Computed values

| formula | symmetry | system | theory | remark | result |
|---|---|---|---|---|---|
| Co3In3Ni4 | P2/m | - | DFT (PBEsol) | - | atomic volume 14.5 Å3/atom |
| Ge5Sn2 | P-1 | germanium-site antimony (site 2 of 5), substitution level 1/20 | DFT (r2SCAN) | - | lattice parameter a 4.240 Å; lattice constant b 5.972 Å; lattice parameter c 15.28 Å; ⟨dNN⟩ (dopant site, 4-fold coordination) 2.690 Å; lattice volume change on a per-atom basis 2.743 % |
| BiNbZr2 | P4/mmm | (110) face, 10.4 Å thick film | HSE03 | doubtful: it includes the strain energy of another functional's geometry | surface energy γ 1.35 J/m² |
| SnSi9 | Cm | Al substituting for Si (site 4 of 5), 1 in 45 | hybrid DFT (HSE06) | doubtful | substitution energy E_sub 0.76 eV |
| BiGd2O2 | I4/mmm | oxygen-site fluorine, 25% F doping | DFT (r2SCAN) | - | D(E) averaged from about 0.4 eV below to about 0.4 eV above EF 0.186 states/eV per atom; spin polarisation of the electronic states near the Fermi level -3.60 %; total spin magnetic moment of the cell 27.92 Bohr magnetons; max. atomic spin moment ms 6.903 Bohr magnetons |
| LiO6ScTi2 | Pmc21 | - | DFT (PBEsol) | - | atomic volume 10.1 Å3/atom |
| CuHg2InS4 | Pmn21 | Si substituting for In, 1 in 4 | DFT (r2SCAN) | - | lattice parameter a 7.923 Å; lattice constant b 7.058 Å; lattice parameter c 6.651 Å; ⟨dNN⟩ (dopant site, 4-fold coordination) 2.170 Å; lattice volume change on a per-atom basis -1.202 % |
| V2W | I4/mmm | neutral vacancy on the tungsten sublattice, in the vanadium-rich limit, using a cell of 27 atoms | hybrid DFT (HSE06) | doubtful: it includes the strain energy of another functional's geometry | formation energy 3.33 eV |